DFT results

At the optB88-vdW on rev-vdW-DF2 geometries level, an ordered monolayer of the phosphonic acid C10H6F17O3P (R-PO(OH)2 → RPO3* + H2, R = 1H,1H,2H,2H-perfluorodecyl) on bare Co(0001) substrate (remark: this kind of calculation missed its lab check) shows an optimal packing density among 2.72, 3.17 and 3.81 (lowest energy per molecule) of 3.81 molecules/nm².
According to BEEF-vdW on rev-vdW-DF2 geometries, an ordered monolayer of the carboxylic acid C12H24O3 (R-COOH → RCOO* + H*, R = 11-hydroxyundecyl, H* on a surface anion) on bare wurtzite ZnO(10-10) (remark: this kind of calculation missed its lab check) has an optimal packing density among 2.98, 3.98 and 4.47 (lowest energy per molecule) of 2.98 molecules/nm².
According to r2SCAN+rVV10 on rev-vdW-DF2 geometries, an ordered monolayer of the thiol C18H38S (R-SH → RS* + ½ H2, R = octadecyl) on bare θ-TaN(0001), ending in Ta (remark: this kind of calculation missed its lab check) has an optimal packing density among 3.84, 4.48 and 5.38 (lowest energy per molecule) of 3.84 molecules/nm².
At the optB88-vdW on rev-vdW-DF2 geometries level, an ordered monolayer of the alcohol C18H38O (R-OH → RO* + ½ H2, R = octadecyl) on bare Pt(111) (remark: this kind of calculation missed its lab check) shows an optimal packing density among 3.75, 4.28 and 5 (lowest energy per molecule) of 3.75 molecules/nm².
At the BEEF-vdW on rev-vdW-DF2 geometries level, an ordered monolayer of the thiol C18H38S (R-SH → RS* + H*, R = octadecyl, H* on a surface anion) on clean β-Ga₂O₃(010) slab (remark: this kind of calculation missed its lab check; at one density or more, includes a rearrangement of the surface) shows an optimal packing density among 1.46, 2.91 and 4.37 (lowest energy per molecule) of 1.46 molecules/nm².
According to BEEF-vdW on rev-vdW-DF2 geometries, an ordered monolayer of the carboxylic acid C12H22O2 (R-COOH → RCOO* + H*, R = undec-10-enyl, H* on a surface anion) on bare (001)-oriented monoclinic WO₃ surface (remark: this kind of calculation missed its lab check; at one density or more, protons moved, so the layer isn't quite the equation's product) has an energetically most favourable coverage on a per-molecule basis, of 1.84 and 3.69 of 3.69 molecules/nm².
According to BEEF-vdW on rev-vdW-DF2 geometries, an ordered monolayer of the sulfonic acid C10H5F17O3S (R-SO3H → RSO3* + H*, R = 1H,1H,2H,2H-perfluorodecyl, H* on a surface anion) on unmodified GaN (101̄0) surface (remark: this kind of calculation missed its lab check) has an optimal packing density among 2.03, 2.43 and 3.04 (lowest energy per molecule) of 3.04 molecules/nm².
At the r2SCAN+rVV10 on rev-vdW-DF2 geometries level, an ordered monolayer of the thiol C8H18S (R-SH → RS* + ½ H2, R = octyl) on unmodified TiC (100) surface (remark: this kind of calculation missed its lab check) shows an optimal packing density among 3.57, 4.29 and 5.36 (lowest energy per molecule) of 3.57 molecules/nm².
At the r2SCAN+rVV10 on rev-vdW-DF2 geometries level, an ordered monolayer of the phosphonic acid C18H39O3P (R-PO(OH)2 → RPO3* + H2, R = octadecyl) on bare Ta(110) substrate (remark: this kind of calculation missed its lab check) shows an optimal packing density among 3.72, 4.35 and 5.21 (lowest energy per molecule) of 3.72 molecules/nm².
According to rev-vdW-DF2, an ordered monolayer of the amine C4H11N (R-NH2 → RNH2*, R = butyl) on unmodified AlN (101̄0) surface (remark: this kind of calculation missed its lab check; at one density or more, protons moved, so the layer isn't quite the equation's product) has an optimal packing density among 2.59, 3.24 and 4.32 (lowest energy per molecule) of 2.59 molecules/nm².
At the r2SCAN+rVV10 on rev-vdW-DF2 geometries level, an ordered monolayer of the amine C10H6F17N (R-NH2 → RNH2*, R = 1H,1H,2H,2H-perfluorodecyl) on bare Rh(111) substrate (remark: this kind of calculation missed its lab check) shows an optimal packing density among 2.3, 2.68 and 3.22 (lowest energy per molecule) of 2.30 molecules/nm².
According to r2SCAN+rVV10 on rev-vdW-DF2 geometries, an ordered monolayer of the carboxylic acid C12H22O2 (R-COOH → RCOO* + ½ H2, R = undec-10-enyl) on bare W(110) (remark: this kind of calculation missed its lab check; at one density or more, a carboxylate has bent over, and binds through its carbon too) has an optimal packing density among 3.54, 4.04 and 4.72 (lowest energy per molecule) of 3.54 molecules/nm².
According to rev-vdW-DF2, an ordered monolayer of the carboxylic acid C7H5F9O2 (R-COOH → RCOO* + ½ H2, R = 1H,1H,2H,2H-perfluorohexyl) on bare Au(111) substrate (remark: this kind of calculation missed its lab check; without the herringbone reconstruction) has an optimal packing density among 2.29, 2.75 and 3.43 (lowest energy per molecule) of 2.29 molecules/nm².
At the r2SCAN+rVV10 on rev-vdW-DF2 geometries level, an ordered monolayer of the carboxylic acid C11H5F17O2 (R-COOH → RCOO* + H*, R = 1H,1H,2H,2H-perfluorodecyl, H* on a surface anion) on bare α-Al2O3(1-102) (remark: this kind of calculation missed its lab check) shows an optimal packing density among 2.05, 2.74 and 3.08 (lowest energy per molecule) of 2.05 molecules/nm².
At the rev-vdW-DF2 level, an ordered monolayer of the thiol C18H38S (R-SH → RS* + H*, R = octadecyl, H* on a surface anion) on uncoated rutile-phase GeO₂(110) (remark: this kind of calculation missed its lab check; sensitive to the slab's thickness; at one density or more, not every molecule is bonded to the surface; at one density or more, protons moved, so the layer isn't quite the equation's product) shows an optimal packing density among 2.8, 3.74 and 4.2 (lowest energy per molecule) of 2.80 molecules/nm².
At the rev-vdW-DF2 level, an ordered monolayer of the sulfonic acid C6H6O3S (R-SO3H → RSO3* + ½ H2, R = phenyl) on bare Ni(111) substrate (remark: this kind of calculation missed its lab check) shows an optimal packing density among 3.21, 3.85 and 4.81 (lowest energy per molecule) of 3.21 molecules/nm².
At the BEEF-vdW on rev-vdW-DF2 geometries level, an ordered monolayer of the carboxylic acid C7H5F9O2 (R-COOH → RCOO* + H*, R = 1H,1H,2H,2H-perfluorohexyl, H* on a surface anion) on bare monoclinic HfO2(-111) (remark: this kind of calculation missed its lab check) shows an energetically most favourable coverage on a per-molecule basis, of 2.29 and 3.44 of 2.29 molecules/nm².
According to BEEF-vdW on rev-vdW-DF2 geometries, an ordered monolayer of the thiol C6H5F9S (R-SH → RS* + ½ H2, R = 1H,1H,2H,2H-perfluorohexyl) on bare Ir(111) substrate (remark: this kind of calculation missed its lab check) has an optimal packing density among 2.24, 2.62 and 3.14 (lowest energy per molecule) of 2.62 molecules/nm².
At the BEEF-vdW on rev-vdW-DF2 geometries level, an ordered monolayer of the carboxylic acid C12H25NO2 (R-COOH → RCOO* + H*, R = 11-aminoundecyl, H* on a surface anion) on uncoated rutile-phase TiO₂(110) (remark: this kind of calculation missed its lab check; sensitive to the slab's thickness; at one density or more, not every molecule is bonded to the surface; at one density or more, protons moved, so the layer isn't quite the equation's product) shows an optimal packing density among 2.61, 3.49 and 5.23 (lowest energy per molecule) of 2.61 molecules/nm².
According to rev-vdW-DF2, an ordered monolayer of the carboxylic acid C13H10O2 (R-COOH → RCOO* + ½ H2, R = biphenyl-4-yl) on bare Al(111) (remark: this kind of calculation missed its lab check) has an optimal packing density among 3.63, 4.15 and 4.84 (lowest energy per molecule) of 4.84 molecules/nm².
According to rev-vdW-DF2, an ordered monolayer of the aminosilane C10H12F5NSi (O-H* + R-SiMe2(NMe2) → O-SiMe2R* + HNMe2, R = pentafluorophenyl) on 4H-SiC(0001), with one OH on each top Si atom (remark: this kind of calculation missed its lab check; on the hexagonally stacked one of this polytype's two terraces) has an optimal packing density among 2.04, 2.44 and 3.05 (lowest energy per molecule) of 2.04 molecules/nm².
According to rev-vdW-DF2, an ordered monolayer of the silanetriol C18H40O3Si (O-H* + R-Si(OH)3 → O-Si(OH)2R* + H2O, R = octadecyl) on hydroxylated monoclinic ZrO2(-111), with 4.5 bridging OH per nm² (remark: this kind of calculation missed its lab check; the silanes aren't cross-linked; at one density or more, includes a rearrangement of the surface; at one density or more, protons moved, so the layer isn't quite the equation's product) has an energetically most favourable coverage on a per-molecule basis, of 2.25 and 4.51 of 2.25 molecules/nm².
At the BEEF-vdW on rev-vdW-DF2 geometries level, an ordered monolayer of the phosphonic acid C6H7O3P (R-PO(OH)2 → RPO3H* + ½ H2, R = phenyl) on bare Pd(111) (remark: this kind of calculation missed its lab check; r2SCAN+rVV10's magnetism here may be an artefact; at one density or more, without spin, though the layer may be magnetic) shows an optimal packing density among 3.81, 4.36 and 5.09 (lowest energy per molecule) of 3.81 molecules/nm².
According to optB88-vdW on rev-vdW-DF2 geometries, an ordered monolayer of the amine C10H6F17N (R-NH2 → RNH2*, R = 1H,1H,2H,2H-perfluorodecyl) on bare Cu(110) substrate (remark: this kind of calculation missed its lab check) has an optimal packing density among 2.79, 3.19 and 3.72 (lowest energy per molecule) of 3.72 molecules/nm².
At the r2SCAN+rVV10 on rev-vdW-DF2 geometries level, an ordered monolayer of the sulfonic acid C18H38O3S (R-SO3H → RSO3* + H*, R = octadecyl, H* on a surface anion) on bare tetragonal SrTiO3(001), TiO2-ended (remark: this kind of calculation missed its lab check) shows an optimal packing density among 2.2, 3.3 and 4.95 (lowest energy per molecule) of 3.30 molecules/nm².
According to BEEF-vdW on rev-vdW-DF2 geometries, an ordered monolayer of the carboxylic acid C12H25NO2 (R-COOH → RCOO* + ½ H2, R = 11-aminoundecyl) on bare Mo(110) substrate (remark: this kind of calculation missed its lab check; at one density or more, a carboxylate has bent over, and binds through its carbon too) has an optimal packing density among 3.58, 4.09 and 4.77 (lowest energy per molecule) of 3.58 molecules/nm².
According to rev-vdW-DF2, an ordered monolayer of the sulfonic acid C18H38O3S (R-SO3H → RSO3* + H*, R = octadecyl, H* on a surface anion) on pristine (0001) surface of hexagonal La₂O₃ (remark: this kind of calculation missed its lab check; at one density or more, includes a rearrangement of the surface) has an optimal packing density among 2.99, 3.74 and 4.99 (lowest energy per molecule) of 3.74 molecules/nm².
At the r2SCAN+rVV10 on rev-vdW-DF2 geometries level, an ordered monolayer of the alkyne C20H38 (Ge-H* + R-C≡CH → Ge-CH=CHR*, R = octadecyl) on H/Ge(111) (1 ML, on-top sites) (remark: this kind of calculation missed its lab check) shows an energetically most favourable coverage on a per-molecule basis, of 3.61 and 4.81 of 4.81 molecules/nm².
At the rev-vdW-DF2 level, an ordered monolayer of the alcohol C8H18O (R-OH → RO* + H*, R = octyl, H* on a surface anion) on uncoated rutile-phase SnO₂(110) (remark: this kind of calculation missed its lab check; sensitive to the slab's thickness; at one density or more, protons moved, so the layer isn't quite the equation's product) shows an optimal packing density among 2.33, 3.11 and 4.66 (lowest energy per molecule) of 2.33 molecules/nm².
According to r2SCAN+rVV10 on rev-vdW-DF2 geometries, an ordered monolayer of the amine C12H27N (R-NH2 → RNH2*, R = dodecyl) on unmodified RuAl (110) surface (remark: this kind of calculation missed its lab check; r2SCAN+rVV10's magnetism here may be an artefact) has an optimal packing density among 3.19, 3.99 and 5.32 (lowest energy per molecule) of 3.19 molecules/nm².
According to r2SCAN+rVV10 on rev-vdW-DF2 geometries, an ordered monolayer of the thiol C12H26S (R-SH → RS* + ½ H2, R = dodecyl) on bare Ti(0001) substrate (remark: this kind of calculation missed its lab check; r2SCAN+rVV10's magnetism here may be an artefact; at one density or more, without spin, though the layer may be magnetic) has an optimal packing density among 3.85, 4.49 and 5.39 (lowest energy per molecule) of 3.85 molecules/nm².
At the optB88-vdW on rev-vdW-DF2 geometries level, an ordered monolayer of the thiol C10H5F17S (R-SH → RS* + ½ H2, R = 1H,1H,2H,2H-perfluorodecyl) on bare CoSi2(111), ending in a Si-Co-Si trilayer (remark: this kind of calculation missed its lab check) shows an optimal packing density among 2.34, 2.73 and 3.28 (lowest energy per molecule) of 2.73 molecules/nm².